Simulation summary

Formula	Method	Remark	ETS − EIS, with the adsorbed reactant as initial state [eV]
the reaction cyclo[C(CH3)CH2CH2CH2CH2]* → cyclo[C(CH3)CH2CH2CH2CH]* + H* on Al/Sc-terminated Al3Sc(111)	rev-vdW-DF2	this method missed its lab check	0.52